reaction Co(iPr-dad)* → Co* + iPr-dad* on Al/Co-terminated CoAl(110), iPr-dad: 1,4-diisopropyl-1,4-diazabutadiene by harmonic transition-state theory on r2SCAN+rVV10//rev-vdW-DF2 (remark: the same calculation in rev-vdW-DF2 missed its lab check on barriers; the energy of spin polarization is rev-vdW-DF2's; the program warned about an electronic state; may be too high, as its change with spin is borrowed; DFT didn't follow the whole path; the slab's lower magnetic state isn't used) -> lg(k_fwd/s⁻¹) at 200 °C 0.1, lg(k_fwd/s⁻¹) at 300 °C 2.4, lg(k_fwd/s⁻¹) at 400 °C 4.0, log10(k_rev/s⁻¹) at 300 °C, per site at unit coverages 0.7
pristine Cu(111), one impact of a neutral 15 eV Ar atom, incident along the normal, aimed at a point 0.1 Å from the middle of the widest gap between the top atoms, on a line that passes 1.36 Å from Cu at the top and 1.47 Å from Cu at the top, slab at 0 K by r2SCAN molecular dynamics (remark: not checked against measurements; one trajectory, not a mean) -> kinetic energy of the scattered Ar 2.17 eV, Ar energy retention on reflection 14.4 %, final polar angle of the scattered Ar atom relative to the surface normal 0 deg, scattering angle of reflected Ar relative to the incident direction 180 deg
NO on clean NiSi(010) (Pnma setting, b the shortest axis), adsorbed without dissociation, 0.89/nm² by rev-vdW-DF2 (remark: the thin slab distorts; the surface is metastable, as it has a lower form; at best metastable, as a reacted form is lower in r2SCAN+rVV10) -> shortest bond length between an O atom of the adsorbate and an Si atom of the surface 1.71 Å
the gas-phase oxidative addition RhCl(PF3) + H2O → RhH(OH)Cl(PF3) by PBE0-D3(BJ)//ωB97X-D3(BJ) (remark: the same calculation in ωB97M-V missed its lab check on transition metals' reaction enthalpies; a species has a lower, rearranged form) -> heat of reaction ΔH at 298 K -24.3 kJ mol⁻¹
the gas-phase dissociative electron attachment e⁻ + MoO2Me → Mo(O)Me + O⁻ by CCSD(T)//ωB97X-D3(BJ) (remark: not checked against measurements; some of this molecule's thresholds have a large triples correction) -> thermochemical threshold at 0 K 5.24 eV
isolated neutral Pb–Bi atom pair, lowest unrestricted SCF solution located by scalar-relativistic ωB97M-V (remark: unlike r2SCAN's) -> number of unpaired electrons (nα − nβ) at r = 0.9 Å 3
free-standing ZrO2 slab (parent phase: polar orthorhombic Pca21, orientation: (110), cation layers: 8), bulk P along [001], 2 surface oxygen per face per 37 Å² cell replaced, each by 2 fluorine atoms by r2SCAN+rVV10 (remark: not checked against measurements) -> specific surface energy (mean of both faces, relative to the crystal and free HF and H2O at 0 K) -0.39 J/m², excess energy over the bulk monoclinic (P21/c) polymorph and free HF and H2O molecules at 0 K -77.4 meV per cation, total energy of the corresponding bulk phase relative to the bulk m-phase (P21/c) 34.8 meV per cation, surface reaction energy for HF on the bare film, per O swapped for 2 F with H2O eliminated (negative if downhill) -2.635 eV, magnitude of the vacuum potential step across the slab 0.00 eV, ionisation energy change ΔIE from the bare film (bulk band-edge reference, two-face average) 3.38 eV
gaseous RuO2Cl2⁻, doublet, anion of: dichlorodioxoruthenium by ωB97X-D3(BJ) -> q_Hirshfeld(Ru) 0.55 e, Hirshfeld net atomic charge on each oxygen -0.42 e, Hirshfeld net atomic charge on each chlorine -0.35 e, Hirshfeld atomic spin population of ruthenium 0.46, per-atom O Hirshfeld spin population 0.29, per-atom Cl Hirshfeld spin population -0.01
a-InGaZnO4, O atom (bonded to 1 In and 2 Ga; 3.46 Å from the defect) at an O vacancy holding one H (charge +1; as H on metal; the missing O was bonded to 2 Ga and 1 Zn; nearest metals Ga at 1.9 Å, Zn at 2.4 Å, Ga at 2.9 Å, Ga at 3.0 Å and In at 3.5 Å) by r²SCAN (remark: such values missed their lab check; a learned potential made the glass) -> ¹⁷O QCC (C_Q) 4.75 MHz, quadrupolar asymmetry 0.37
4H-silicon carbide (P63mc, No. 186), N_{C}-H_{i} complex, k configuration on the C sublattice, M(q = +2) = 0 μ_B, M(q = +1) = 1 μ_B by HSE (remark: a lower electronic state was found; it has rearranged away from the named sites; one charge is never the lowest (negative U); the pair isn't bound at some charges; one vibration describes it poorly; such barriers missed their lab check, and real ones can be far lower) -> height of the crossing point above the initial-state minimum in the configuration coordinate diagram, hole capture at q = +1 0.15 eV
SiH3CH2CHCH2* decomposition to CH2CHCH2* + SiH3* on an Si-terminated IrSi(011) slab with axes labelled so that b < a < c by rev-vdW-DF2 (remark: this method missed its lab check; it probably has a faster way to split) -> transition-state level on the energy profile, with the gas-phase reactant as zero 0.06 eV
gas-phase dissociative ionization e⁻ + InMe3 → InMe2 + CH3⁺ + 2 e⁻ by CCSD(T)//ωB97X-D3(BJ) (remark: not checked against measurements) -> thermochemical threshold at 0 K 12.52 eV
gaseous (tert-butyl)tris(dimethylamido)tin (Sn(tBu)(NMe2)3), N atom (bonded to 2 C and Sn; one of 3 alike), free molecule by r2SCAN ΔSCF on r2SCAN+rVV10 geometries -> vacuum-referenced N 1s core-level binding energy calibrated against one experimental peak 403.19 eV, ΔBE(N 1s) vs. gas-phase NH3 (reference N bonded to 3 H) -2.33 eV, N 1s CLS in the initial-state approximation, relative to N bonded to 3 H in an isolated NH3 molecule -0.10 eV, final-state term of ΔBE(N 1s) vs. gas-phase NH3 (reference N bonded to 3 H) -2.23 eV
an adatom of H on free-standing monolayer WSe2 (2H) under 4% biaxial tension by r2SCAN+rVV10 + spin-orbit coupling (remark: depends on the cell's size; the same atoms are lower as another defect; such values missed their lab check) -> (+/0) level relative to the valence band maximum 0.47 eV, donor ionization energy (+/0) 0.49 eV, ε(+1/0) vs. vacuum -4.79 eV, acceptor ionization energy (0/-) 1.14 eV, (0/-) level's depth below the conduction band minimum -0.18 eV, ε(0/-1) vs. vacuum -4.12 eV
the gas-phase dissociation MoOClBr → MoOCl + Br by r2SCAN-D4//ωB97X-D3(BJ) (remark: not checked against measurements) -> ΔE_diss(0 K) 3.86 eV
thermally activated (plasma-free) ALD of MoSi2 on tetragonal MoSi2(112) with Si termination, half-cycles in the order MoF6, Si3H8, doses: 10 Pa for 2 s then 100 Pa for 10 s, with 5 s purges by a mean-field microkinetic model on optB88-vdW//rev-vdW-DF2 (worse than guessing on published processes) (remark: this model missed its lab check; some by-products' volatility is assumed; saturation is unsure, as dense layers rebuild the surface; a dose's limit may be the assumed depth at some temperatures) -> lower bound of the atomic layer deposition temperature window, scanned over 50–400 °C 225 °C, top of the ALD temperature window over a 50 to 400 °C sweep 400 °C